Calculated properties

compound	symmetry	case	method	remark	result
B7 F64 Mn1 Sb7 W1	Cmm2	-	r2SCAN+rVV10	the magnetic order is undecided	magnetic moment 0.06 μB per atom
As1 Si1 Ta1	Pnma	-	DFT-r2SCAN	-	formation energy -0.47 eV per atom
Al4 Co3 Mn1 (10-11)	R-3m	-	DFT-r2SCAN	-	surface energy 2.08 J/m²
Al1 Fe2 Pt2 Rh1	P2/m	-	DFT-r2SCAN	the magnetic order is undecided	largest atomic moment 3.31 μB; magnetisation 1.08 T; size of the spin polarisation at Fermi level 30 %; lead of parallel spins over the best other order 1 meV per magnetic atom
Ho2 Te5	Cmcm	-	r2SCAN+rVV10	-	density 7.90 g/cm³; energy above competing phases 16 meV/atom; states at Fermi level 0.16 per eV per atom
Mo1 S4 Ta1	Pmma	-	DFT-r2SCAN	-	density 5.71 g/cm³; energy above competing phases 11 meV/atom; cohesive energy 5.31 eV/atom
B4 Ba2 In4 La1 N4	P3m1	-	DFT-r2SCAN	the magnetic order is undecided	largest atomic moment 0.09 μB; magnetisation 0.04 T; size of the spin polarisation at Fermi level 15 %
Ba1 Ca1 Ge1	Pnma	-	DFT-r2SCAN	-	shear modulus 20 GPa; Young's modulus 49 GPa
Ni8In7SnO24	R3	-	DFT-r2SCAN	-	magnetic moment 0.23 μB per atom
Ac1 Br1 F5 I1 Pb2	C2	-	r2SCAN+rVV10	-	density 7.86 g/cm³; cohesive energy 4.62 eV/atom
La2AlIrO6	P21/c	(112) surface	DFT-r2SCAN	-	surface energy 1.54 J/m²
Re1 Si12 W5 (001)	Cmme	-	the study of adsorption in HSE06+D4 (starting from r2SCAN's structures)	-	adsorption energy of Cl by HSE06+D4 -1.33 eV